Calculated properties

According to PET-OMAD-S (machine-learned potential), SrSn2Te3 (space group P-3m1) (remark: without LO-TO splitting) has a highest phonon wavenumber at q = 0 (without LO–TO splitting) of 136 1/cm.
According to PBEsol, Cu2CdGeSe2S2 (space group P1) has a formation enthalpy of -0.37 eV/atom.
According to LDA, In2As (space group P6_3/mmc) (remark: doubtful: it includes the strain energy of another functional's geometry) has a formation enthalpy of 0.04 eV/atom.
At the SevenNet-l3i5 (machine-learned potential) level, CsAgPbF6 (space group P312) shows a formation enthalpy of -2.05 eV/atom.
At the optB88-vdW level, Ga2Al5As5Bi2 (space group R3m) shows a density of states within about 0.4 eV of the Fermi energy of 0.103 states/eV per atom.
According to SevenNet-0 (machine-learned potential), Sc4AsS4 (space group I4/m) (remark: without LO-TO splitting) has a highest phonon wavenumber at q = 0 (without LO–TO splitting) of 273 1/cm.
According to vdW-DF-cx, HgCu (space group R-3m) has a density of states within about 0.4 eV of the Fermi energy of 0.264 states/eV per atom.
According to HSE06, Mg2C3 (space group C2/m) (+1.5% biaxial strain in the (100) plane) has a calculated minimum direct band gap of 2.865 eV, a strain energy Es of 2.044 meV per atom and a mean in-plane stress (negative in compression) of 1.966 GPa.
At the PBEsol level, Ga2AlB3N2Sb4 (space group Cm) shows an incompressibility of 82 GPa.
According to PBEsol+D3, In2SeS (space group Cm) (remark: doubtful: it includes the strain energy of another functional's geometry) has a formation enthalpy of -0.56 eV/atom.
According to PBEsol, ZnTeO4 (space group P2/c) ((010) biaxial strain, ε∥ = +3.6%, ε⊥ = 0) has a strain energy Es of 29.04 meV per atom and a mean in-plane stress (negative in compression) of 10.49 GPa.
At the LDA level, Sc3Zr3Ru3CuPt2 (space group Imm2) (remark: doubtful: it includes the strain energy of another functional's geometry) shows a formation enthalpy of -0.71 eV/atom.
According to PBEsol, ScAlB2N4 (space group Pm) (remark: without LO-TO splitting) has a highest phonon wavenumber at q = 0 (without LO–TO splitting) of 1062 1/cm.
According to PET-MAD-S 1.6 (machine-learned potential), AuCu2Al (space group Pmmm) has an incompressibility of 126 GPa.
According to SevenNet-l3i5 (machine-learned potential), V2Co3 (space group I4/mmm) (at 8 GPa) has a volume per atom of 11.1 Å3/atom.
According to PBEsol, NaCuAl2O4 (space group R-3m) (2 + 2 superlattice) has a volume per atom of 9.3 Å3/atom.
At the AM05 level, PtAuAgZn (space group P4mm) shows a formation enthalpy of -0.24 eV/atom.
At the MACE-MPA-0+D3(BJ) (machine-learned potential) level, Al2SeSCl2 (space group P-1) shows a formation enthalpy of -1.33 eV/atom.
At the PET-OMAD-S (machine-learned potential) level, YLu3B4 (space group Cm) shows a Hill-averaged shear modulus GH of 43.47 GPa, a Hill-averaged Young's modulus of 111.7 GPa, a max. Γ phonon freq. (computed cell) of 937.2 1/cm, a mixing energy relative to YB and LuB in the Cmcm structure of 24.03 meV per atom, a ν_VRH of 0.284 and a longitudinal wave velocity of the polycrystalline aggregate of 4.124 km/s.
At the HSE06 level, Au2Te2Se (space group C2/m) shows a formation enthalpy of 0.07 eV/atom.
According to DD-r²SCANH, AlSBr (space group C2/m) has a calculated VBM–CBM gap of 5.49 eV.
At the SOGGA level, GaInAs2 (space group R-3m) shows a density of states within about 0.2 eV of the Fermi energy of 0.524 states/eV per atom, an avg. Fermi velocity vF of 8.124 10⁵ m/s, a ħω_p (directional average) of 7.784 eV, an intraband plasma energy for polarisation parallel to the basal plane of 7.790 eV, a bare c-axis plasma frequency ωp,c of 7.772 eV and a direction-averaged ρλ of 7.915 10⁻¹⁶ Ω m².
At the B1WC level, CeOHI (space group R-3m) shows a calculated minimum direct band gap of 1.682 eV.
At the r2SCAN level, Fr2K3I2Br3 (space group C2/m) (remark: without LO-TO splitting) shows a highest phonon wavenumber at q = 0 (without LO–TO splitting) of 149 1/cm.